{"compound": "Cr5Al", "space_group": "C2/m", "method": "rev-vdW-DF2", "remark": "doubtful: it includes the strain energy of another functional's geometry", "formation energy from the elements [eV per atom]": -0.03}
{"compound": "Cd5S3Te2", "space_group": "Imm2", "system": "-0.75% biaxial strain in the (010) plane", "method": "PBEsol", "strain energy per atom [meV atom⁻¹]": 0.940, "half-trace of the in-plane stress tensor (compression negative) [GPa]": -0.584}
{"compound": "Ta6PdPt", "space_group": "Pm-3", "system": "+1.6% uniaxial strain along [111]", "method": "PBEsol", "volume [Å3/atom]": 17.0}
{"compound": "CaAu2SiS4", "space_group": "I222", "method": "HSE06", "calculated band gap [eV]": 2.33}
{"compound": "Ru2CoAgAl6", "space_group": "Amm2", "method": "PBEsol", "formation energy from the elements [eV per atom]": -0.45}
{"compound": "ScCuAl4Ge2", "space_group": "R-3m", "system": "under +2.4% shear between [0001] and [11-20]", "method": "r²SCAN", "near-Fermi-level density of states (DOS, window half-width ≈ 0.2 eV) [states/eV per atom]": 0.179, "strain energy per atom [meV atom⁻¹]": 2.056, "τ [GPa]": 1.534}
{"compound": "FeCu2Al4", "space_group": "R-3m", "system": "R-3m site ordering, fraction of unlike pairs = 50%", "method": "vdW-DF-cx", "remark": "doubtful: the average over energy may be far from the value at the Fermi level itself, and can even change the other way", "near-Fermi-level density of states (DOS, window half-width ≈ 0.4 eV) [states/eV per atom]": 0.415}
{"compound": "CaTl2Bi2", "space_group": "Cmcm", "method": "PBEsol", "formation energy from the elements [eV per atom]": -0.32}